First-principles data

formula & system & theory & remark & result \\
\hline
rutile TiO2 with 1 Mg for Ti and 2 interstitial H in 16 formula units & lowest arrangement found, stress-free, space group P-1 & DD-PBE0 on r2SCAN+rVV10 geometries & not checked against measurements; the rutile cell can't hold a distortion that may lower it & calculated band gap Eg 3.33 eV \\
polar Pca2₁ phase of HfO₂ with 6.25 cat.% Ti & (001) epitaxial film, biaxial strain of -2%, alloy modelled by one Hf₃₀Ti₂O₆₄ SQS, spatially uniform switching where the spacer layers turn polar and the polar layers turn into spacers & HSE06 on r2SCAN+rVV10 geometries & - & calculated band gap Eg (at the transition state) 4.81 eV \\
monoclinic (P21/c) Hf0.5Zr0.5O2 with Al on 12.5% of the cation sites, Si on 6.25% of the cation sites and compensating vacancies on 3.12% of the O sites & stress-free, one quasi-random Hf13Zr13Al4Si2O62 cell & HSE06 & not checked against measurements & calculated band gap Eg (counting any defect levels) 5.51 eV \\
antipolar orthorhombic (Pbca) HfO2 with Al on 6.25% of the cation sites and compensating vacancies on 1.56% of the O sites, with the dopants filling adjacent cation planes in turn, normal to the polar phase's c axis & stress-free, Hf30Al2O63 cell & HSE06 on r2SCAN+rVV10 geometries & not checked against measurements & calculated band gap Eg (counting any defect levels) 5.94 eV \\
zinc-blende-type GaN alloyed with In at a cation fraction of 16.7% & zero stress, one Ga₄₀In₈N₄₈ special quasirandom structure (SQS) & HSE06 on r2SCAN+rVV10 geometries & this method missed its lab check & calculated band gap Eg (counting any defect levels) 2.44 eV \\
AlN (wurtzite), Mg content 16.7% and Ta content 8.33% of cation sites & film orientation (0001), +3% biaxial strain, Al₃₆Mg₈Ta₄N₄₈ simulation cell, one quasi-random structure & HSE06 on r2SCAN+rVV10 geometries & this method missed its lab check & calculated band gap Eg (counting any defect levels) 3.29 eV \\
polar orthorhombic (Pca21) Hf₀.₅Zr₀.₅O₂ with Ga on 6.25% of the cation sites and compensating vacancies on 1.56% of the O sites & (001) epitaxial film, biaxial strain of 0%, alloy modelled by one Hf₁₅Zr₁₅Ga₂O₆₃ SQS, spatially uniform switching where the spacer layers turn polar and the polar layers turn into spacers & HSE06 on r2SCAN+rVV10 geometries & - & calculated band gap Eg (at the transition state) 5.21 eV \\
sphalerite-structure AlN:(Mg,Hf) with 25 at.% Mg and 25 at.% Hf relative to all cations & zero stress, one Al₂₄Mg₁₂Hf₁₂N₄₈ special quasirandom structure (SQS) & r2SCAN & the same calculation in HSE06 missed its lab check & calculated band gap Eg (counting any defect levels) 1.87 eV \\
GaN (wurtzite), Sr content 12.5% and Zr content 12.5% of cation sites & zero stress, one Ga₃₆Sr₆Zr₆N₄₈ special quasirandom structure (SQS) & r2SCAN & the same calculation in HSE06 missed its lab check & calculated band gap Eg (counting any defect levels) 1.20 eV \\
monoclinic (P21/c) Hf0.5Zr0.5O2 with Sc on 6.25% of the cation sites and compensating vacancies on 1.56% of the O sites & clamped to the polar phase's (001) plane at +3% biaxial strain, in its own lowest orientation, one quasi-random Hf15Zr15Sc2O63 cell & HSE06 on r2SCAN+rVV10 geometries & not checked against measurements & calculated band gap Eg (counting any defect levels) 5.07 eV \\
rock-salt phase of Al₀.₇₅Sc₀.₂₅N containing 8.33 at.% Hf (cation basis) and 8.33 at.% C (anion basis) & zero stress, one Al₃₂Sc₁₂Hf₄C₄N₄₄ special quasirandom structure (SQS) & HSE06 on r2SCAN+rVV10 geometries & this method missed its lab check & calculated band gap Eg (counting any defect levels) 1.95 eV \\
orthorhombic Pca2_1 ZrO₂ doped with Si on 3.12% of the cation sites, with uncompensated vacancies on 1.56% of the O sites & fully relaxed, one Zr₃₁SiO₆₃ SQS, lowest unconstrained polarization switching pathway found for 32 f.u. & HSE06 on r2SCAN+rVV10 geometries & the saddle is unconfirmed & calculated band gap Eg (at the transition state) 2.02 eV \\